Computed values

Compound	Space group	Theory	Result
TaV2Ge6 (tantalum vanadium germanide)	C222, no. 21	r2SCAN	Ge 4p orbital occupancy per atom 2.7; band center ε_4p − EF of occupied Ge states -4.41 eV
LaHCl2	R3m, no. 160	r2SCAN+rVV10 shifted to the HSE06 gap	refractive index perpendicular to the c axis at 589 nm 2.01; n (E ∥ c, λ = 589 nm) 1.87
Na6TlF12	R-3	r2SCAN	effective density of states in the valence band at 300 K 1.1e+21 cm⁻³; VB1–VB2 splitting in the spin channel of the VBM 0.00 eV; energy spacing ΔE between the α- and β-spin valence-band tops 0.01 eV
Zr6Pd5Zn	P-1	r2SCAN	Zr 4d orbital occupancy per atom 3.0; band center ε_4d − EF of occupied Zr states -2.11 eV; Pd 4d orbital occupancy per atom 9.2; band center ε_4d − EF of occupied Pd states -3.79 eV; Zn 3d orbital occupancy per atom 9.9; band center ε_3d − EF of occupied Zn states -7.31 eV
Sr2Pt3SnGe4 (strontium platinum tin germanide)	P-4m2, no. 115	r2SCAN	intraband plasma frequency 4.31 eV; rms electron group velocity at EF 6.34 ×10⁵ m/s; bulk resistivity × electron mean free path 18.2 ×10⁻¹⁶ Ω m²; lowest Drude plasma frequency 2.57 eV; Drude plasma energy (maximum over directions) 4.96 eV; ρλ product along the best axis 14.2 ×10⁻¹⁶ Ω m²
intermetallic Ba2PdCu	R3m, no. 160	r2SCAN+rVV10	Ba 5p orbital occupancy per atom 6.0; band center ε_5p − EF of occupied Ba states -14.24 eV; Pd 4d orbital occupancy per atom 9.6; band center ε_4d − EF of occupied Pd states -2.97 eV; Cu 3d orbital occupancy per atom 9.8; band center ε_3d − EF of occupied Cu states -2.79 eV
intermetallic SrAu2Al3	C2/m, no. 12	r2SCAN	Au–Al nearest-neighbor distance 2.54 angstrom; Sr–Au nearest-neighbor distance 3.27 angstrom; Sr–Al nearest-neighbor distance 3.29 angstrom
Na4Li2SnO5 (sodium lithium tin oxide)	I4mm, no. 107	r2SCAN	m*_DOS (electrons) 0.44 m_e; CB effective density of states at 300 K 7.4e+18 cm⁻³; CB1–CB2 separation 3.63 eV; effective mass of holes 3.2 m_e; hole DOS mass mdh 3.4 m_e; effective density of states in the valence band at 300 K 1.5e+20 cm⁻³
FeIrCl6 (iron iridium chloride)	P-31c, no. 163	r2SCAN+U+rVV10	mean Fe Bader volume 9.2 Å3; mean Ir Bader volume 14.6 Å3; mean Cl Bader volume 25.8 Å3
intermetallic TaRhGa	P63/mmc, no. 194	r2SCAN	density of electronic states at εF 0.56 per eV per atom
Nb5MnRu10B4 (niobium manganese ruthenium boride)	P4/m, no. 83	r2SCAN	maximum ρλ over the transport axes 41.0 ×10⁻¹⁶ Ω m²; transport spin polarisation 1 %
intermetallic Mg6PtAg5	Cmmm, no. 65	r2SCAN	density of electronic states at εF 0.30 per eV per atom
monoclinic CuNb2O6	-	r2SCAN	electron effective mass along b 6.3 m_e; electron effective mass at 23° from the normal to the bc plane 14 m_e; effective electron mass at 23° to the c direction 18 m_e
C9H11ClCuN6	Pmn21, no. 31	r2SCAN+rVV10	second-order elastic constant C44 6.5 GPa; second-order elastic constant C55 3.0 GPa; second-order elastic constant C66 4.0 GPa
Na3UCl7 (sodium uranium chloride)	P1, no. 1	r2SCAN+U shifted to the HSE06 gap	long-wavelength refractive index 1.68; ion-clamped dielectric constant 2.84; n at 589 nm 1.71; birefringence in the long-wavelength limit 0.017; birefringence Δn at 589 nm 0.022; Abbe coefficient 31
Li4NiRuO6 (lithium nickel ruthenium oxide)	C2, no. 5	r2SCAN+U	K0 113 GPa
Rb3PuO4 (rubidium plutonium oxide)	P2/c, no. 13	r2SCAN shifted to the HSE06 gap	photon energy hν at the 1 per micron onset of direct absorption 2.87 eV; calculated onset–gap separation (E_onset − E_gap) 0.08 eV; photon energy hν at the 10 per micron onset of direct absorption 4.64 eV; direct absorption coefficient at 589 nm 0.00 per μm; theoretical maximum power conversion efficiency of a 0.5 μm thick solar cell from direct absorption 5.1 %
BaAgAuF6	C2	r2SCAN shifted to the HSE06 gap	refractive index for 589 nm light polarised parallel to the b-axis 1.73; n(589 nm) nearly ⊥ ab 2.07; n (λ = 589 nm, E at 3° to a) 3.58
MnSb4SeS6	C2/m	r2SCAN+rVV10	absolute value of the spin moment μS at the Mn site (SOC included) 4.26 Bohr magnetons
Rh2HfAl	I4/mmm	r2SCAN	Rh 4d orbital occupancy per atom 8.3; band center ε_4d − EF of occupied Rh states -3.34 eV; Hf 5d orbital occupancy per atom 2.9; band center ε_5d − EF of occupied Hf states -3.57 eV; Al 3p orbital occupancy per atom 2.2; band center ε_3p − EF of occupied Al states -3.87 eV
TlIn2F7	Cmmm	r2SCAN	mean Tl Bader volume 29.6 Å3; mean In Bader volume 10.7 Å3; mean F Bader volume 14.5 Å3
SrPd2Ga5	Immm	r2SCAN	mean Sr Bader volume 19.0 Å3; mean Pd Bader volume 21.6 Å3; mean Ga Bader volume 17.6 Å3
La2Cu5Ga3	Ibam	r2SCAN	ε1 at 633 nm -7.8; imaginary part of the dielectric constant at a wavelength of 633 nm 12
intermetallic Mg2RhBi5	Cmcm, no. 63	r2SCAN+rVV10	unscreened Drude plasma frequency ħω_p 3.29 eV; lowest principal unscreened plasma frequency 2.77 eV; lowest plasmon energy 14.33 eV; plasmonic quality factor −ε1/ε2 at 633 nm 0.22; opaque-surface solar absorptance α_sol 37 %; luminous transmittance T_lum for a 10 nm thin film 19 %